Computed values

Within GGA-PBEsol, Ru7Co (Pmmm) is found to have a density of states N(E) averaged over approximately E_F ± 0.2 eV of 1.187 states/eV per atom, a degree of spin polarisation around E_F of -6.98 % and a largest atomic spin magnetic moment of 1.213 μB.
V2MnCoAs2 (R3m) was studied in PBE+U, where its cell volume per atom equals 14.2 Å3/atom.
Ru2Cl3Br3 (Amm2) ((001)-plane biaxial strain: +2.4%) was studied in BLYP, where its density of states N(E) averaged over approximately E_F ± 0.2 eV equals 0.816 states/eV per atom.
TaIrS4 (Pmn21) ((001)-plane biaxial strain: +1.6%) was studied in PBE+D3(BJ), where its cell parameter a equals 3.516 Å, its unit-cell edge length b equals 11.41 Å, its c equals 11.35 Å, its crystallographic density D_x equals 7.311 g/cm³, its avg. NN distance r_NN equals 2.395 Å and its distance from sulfur to the closest atom in its first coordination shell equals 2.342 Å.
Within GGA-PBEsol, Ge2ZrSiO6 (P4/mmm) (remark: doubtful: it includes the strain energy of another functional's geometry) is found to have an enthalpy of formation of -1.95 eV atom⁻¹.
Within HSE06@PBE, SiGe5N8 (Pm) ((010)-plane biaxial strain: -0.75%) is found to have a theoretical E_g (direct) of 4.203 eV.
Zn2SSe (P-4m2) ((100)-plane biaxial strain: +1.5%) was studied in GGA-PBEsol, where its strain energy E_s equals 3.551 meV/atom and its ⟨σ_∥⟩ (tension positive) equals 1.948 GPa.
Within GGA-PBEsol, CrSi2-type HfSn2 is found to have a cell volume per atom of 21.8 Å3/atom.
Within GGA-PBE, Pb6S3SeTe2 (P2/m) ((001)-plane biaxial strain: +1.5%) is found to have a distance from sulfur to the furthest atom in its first coordination sphere of 3.135 Å and an ε_zz (z normal to the (001) plane) of -1.561 %.
PdAs6H12O4 (C2/m) was studied in GGA-PBEsol (remark: doubtful: it includes the strain energy of another functional's geometry), where its enthalpy of formation equals -0.22 eV atom⁻¹.
Within MACE-MPA-0 (machine-learned potential), AgAuBi2 (Immm) is found to have a lowest zone-centre optic mode frequency (negative when imaginary) of 38.89 cm^-1.
Within PET-OMat-S (machine-learned potential), Co2CuIn (P3m1) is found to have a lowest zone-centre optic mode frequency (negative when imaginary) of 70.90 cm^-1.
Within GGA-PBEsol, a 2D sheet of germanium selenide (strained -2% along both in-plane axes) (remark: without LO-TO splitting) is found to have a top zone-centre optical mode of 231 cm^-1.
Within EAM (force field), tetrataenite (NiFe) ((001)-plane biaxial strain: -4.5%) is found to have a lowest zone-centre optic mode frequency (negative when imaginary) of 335.9 cm^-1.
Within GGA-PBEsol, AuCuSn2 (P-3m1) is found to have a density of states N(E) averaged over approximately E_F ± 0.2 eV of 0.321 states/eV per atom, a ⟨v_F⟩ of 11.32 10⁵ m/s, a Hill shear modulus of 31.94 GPa, a VRH-averaged elastic modulus E of 85.95 GPa, a C11 of 122.5 GPa and a C12 of 82.52 GPa.
ferroelectric lithium tantalate (uniaxially strained by +1% along [11-20], zero transverse strain) was studied in GGA-PBEsol, where its theoretical E_g (direct) equals 3.674 eV. As measured, unstrained LiTaO3 (R3c) has a smallest direct gap of 4.9 eV (298 K).
In2GeHfO7 (Cm) was studied in MACE-MPA-0+D3(BJ) (machine-learned potential), where its Hill shear modulus equals 38.25 GPa, its VRH-averaged elastic modulus E equals 102.7 GPa, its Poisson's ratio (Hill) equals 0.343, its isotropic aggregate V_P equals 5.062 km s⁻¹, its polycrystalline shear wave velocity equals 2.475 km s⁻¹ and its Θ_D (elastic) equals 340.8 K.
Within GGA-PBE, vacancy-ordered double perovskite cesium tin(IV) chloride ((110)-plane biaxial strain: -1%) (remark: doubtful) is found to have a harmonic average of the effective mass of holes over crystal directions of 2.188 m_e.
Within GGA-PBE, FeBC (P63mc) (at the lattice parameters of OsBC) is found to have a theoretical band gap of 0.00 eV.
Within GGA-PBE, YAl2N3 (Cm) is found to have a mean bond length between the Y site and its 4 nearest neighbours of 2.195 Å.
calcium plumbate (Pbam) was studied in BLYP, where its electron effective mass m* equals 0.39 m_e.
TlCu2Br3 (Cmcm) was studied in GGA-PBE, where its harmonic average of the effective mass of holes over crystal directions equals 1.147 m_e.
TiGeSi2O8 (P3m1) was studied in r2SCAN+rVV10, where its harmonic average of the effective mass of holes over crystal directions equals 1.886 m_e.
TiMo2NbS8 (P3m1) (-3% uniaxial strain along [1-100], other dimensions held) was studied in r2SCAN+rVV10, where its density of states N(E) averaged over approximately E_F ± 0.4 eV equals 0.260 states/eV per atom.